First-principles data

With LDA, we obtain for cubic Sn3SiC4 (No. 215) (ε_biax = +1.6% in the (001) plane) a reciprocal of the direction-averaged inverse hole effective mass of 0.506 mₑ, an elastic strain energy of 5.769 meV per atom and an average in-plane normal stress (+ tensile, − compressive) of 4.040 GPa.
With PBEsol, we obtain for monoclinic Pb2ZrSnS6 (No. 8) an average electron effective mass of 0.80 mₑ.
With PBEsol+D3, we obtain for monoclinic CdZnSeTe (No. 6) (ε_biax = +2% in the (001) plane) a computed Eg (direct) of 0.571 eV.
Calculations on trigonal MnCd2Zn3O6 (No. 156) with PET-OMat-S (machine-learned potential) yield an elastic constant C44 of 27.08 GPa, a Poisson's ratio (Hill) of 0.366, a speed of sound (longitudinal, polycrystalline) of 5.150 km/s, a polycrystalline transverse sound velocity of 2.365 km/s and a θD^el of 327.8 K.
Calculations on a nanosheet of HfS2 with r2SCAN yield an EA of 5.04 eV.
With PET-OMat-S (machine-learned potential), we obtain for monoclinic ZnP2O6 (No. 9) ([010] axis strained uniaxially by +1%) an elastic strain energy of 0.310 meV per atom and a σ (uniaxial, tension positive) of 0.701 GPa.
With PET-OMat-S (machine-learned potential), we obtain for ZrN (P63/mmc) a softest optical mode frequency at q = 0 (negative if unstable) of 114.2 cm-1.
Calculations on rhombohedral NiPbO3 (No. 161) with r2SCAN yield a total magnetic moment per atom of 0.00 Bohr magnetons per atom.
Calculations on cubic LaScO3 (No. 221) (cell parameters taken from LaAlO3) with PBEsol yield an average nearest-neighbor distance ⟨dNN⟩ of 2.042 angstrom and an average nearest-neighbor distance at the 6-coordinate Sc site of 1.886 angstrom.
With PBE+D3(BJ), we obtain for trigonal WMo2ReS8 (No. 156) (ε_biax = +2% in the (0001) plane) an a-axis lattice constant of 3.212 angstrom, a unit-cell edge length c of 23.81 angstrom, a D_calc of 6.390 g/cm3, an average nearest-neighbor distance ⟨dNN⟩ of 2.409 angstrom, a shortest Re–neighbor distance in the first coordination shell of 2.387 angstrom and a longest Re–neighbour distance in the first coordination sphere of 2.390 angstrom.
Calculations on a nanosheet of CdBr2 with PET-OMAD-S (machine-learned potential) yield a mean 2D Young's modulus of 23.81 N/m.
With PBEsol, we obtain for Heusler YCu2In a compression modulus of 98 GPa.